First-principles data

Crystal & Symmetry & Case & Functional & Remark & Surface energy [J/m²] \\
\hline
gamma-lithium metaaluminate(001) surface & - & 9.4 Å slab & LAK & doubtful: it includes the strain energy of another functional's geometry & 1.88 \\
cobalt diphosphide(010) surface & P2$_1$/c, monoclinic & 5.5 Å slab & r²SCAN+rVV10 & - & 1.91 \\
ordered Ga$_{0.25}$In$_{0.75}$As(11-20) surface & R3m, rhombohedral & 10.8 Å slab & r2SCAN meta-GGA & doubtful: it includes the strain energy of another functional's geometry & 0.56 \\
LaAgAl$_3$(100) surface & I4mm, tetragonal & 6.6 Å slab & r²SCAN+SOC & doubtful: it includes the strain energy of another functional's geometry & 1.23 \\
calcium boride(110) surface & Pm-3m, cubic & 8.8 Å slab & PET-OMat-S (machine-learned potential) & - & 2.78 \\
ilmenite-type magnesium metastannate(0001) surface & R-3, rhombohedral & 18.8 Å slab & revTPSS & doubtful: it includes the strain energy of another functional's geometry & 0.97 \\
FeB-type hafnium monosilicide(001) surface & - & 10.4 Å slab & CHGNet 0.3.0 (machine-learned potential) & - & 1.37 \\
PdNiAu$_2$(110) surface & P4/mmm, tetragonal & 4.1 Å slab & EAM (force field) & - & 1.34 \\
L10 CoPt(110) surface & - & 11.3 Å slab & PET-OMat-S (machine-learned potential) & - & 2.17 \\
HfZr$_2$N$_3$(010) surface & Pmmn, orthorhombic & 9.2 Å slab & DFT (PBE) & - & 1.45 \\
fluorite-type strontium dichloride(111) surface & Fm-3m, cubic & 8.0 Å slab & r²SCAN+rVV10+SOC & - & 0.30 \\
yttrium dodecaboride(001) surface & Fm-3m, cubic & 11.2 Å slab & PET-OMAD-S (machine-learned potential) & - & 3.33 \\